DFT results

solid In2(C4H7O3)2(Me)4 (C4H7O3 has SMILES COC(=O)C(C)[O-]), molecular crystal, space group P21 by r²SCAN-D4//rev-vdW-DF2 (remark: the same calculation in rev-vdW-DF2 missed its lab check on differences between like compounds; melting and decomposition are ignored; this method overstates metal-organics' vapor pressures, on average over tenfold) -> log10 vapour pressure (Pa) at 25 °C -1.2, log10 vapour pressure (Pa) at 50 °C 0.5, log10 vapour pressure (Pa) at 100 °C 3.1, log10 vapour pressure (Pa) at 150 °C 5.1, T_sub(P_vap = 1 Torr) 353 K
solid Mo(dmamp)2(NtBu)2, hypothetical molecular crystal, P-1, primitive cell containing 2 f.u., structure prototype: the W analog by r²SCAN+rVV10//rev-vdW-DF2 (remark: the same calculation in rev-vdW-DF2 missed its lab check on differences between like compounds; melting and decomposition are ignored) -> log10 vapour pressure (Pa) at 25 °C -4.6, log10 vapour pressure (Pa) at 100 °C -0.1, log10 vapour pressure (Pa) at 150 °C 2.1, log10 vapour pressure (Pa) at 200 °C 3.8, T_sub(P_vap = 1 Torr) 424 K
solid Mg(C9H15BN)2 (C9H15BN has SMILES CC1=CB(N(C)C)C=C(C)[CH-]1), molecular crystal, SG P21/c, 2 f.u./primitive cell by rev-vdW-DF2 (remark: this method missed its lab check on differences between like compounds; melting and decomposition are ignored; this method overstates metal-organics' vapor pressures, on average over tenfold; a very soft mode may overstate the entropy and pressure; this functional's sublimation energies depend on the pseudopotentials) -> log10 vapour pressure (Pa) at 25 °C -4.0, log10 vapour pressure (Pa) at 100 °C 0.4, log10 vapour pressure (Pa) at 150 °C 2.5, log10 vapour pressure (Pa) at 200 °C 4.1, T_sub(P_vap = 1 Torr) 414 K
solid Pd(C8H8F6NO2)2 (C8H8F6NO2 has SMILES COCCN=C(C=C([O-])C(F)(F)F)C(F)(F)F), molecular solid with P-1 symmetry, 2-formula-unit primitive cell, idealized ordered version of a disordered crystal by r²SCAN-D4//rev-vdW-DF2 (remark: the same calculation in rev-vdW-DF2 missed its lab check on differences between like compounds; melting and decomposition are ignored; this method overstates metal-organics' vapor pressures, on average over tenfold) -> log10 vapour pressure (Pa) at 25 °C -3.7, log10 vapour pressure (Pa) at 100 °C 0.8, log10 vapour pressure (Pa) at 150 °C 2.9, log10 vapour pressure (Pa) at 200 °C 4.6, T_sub(P_vap = 1 Torr) 402 K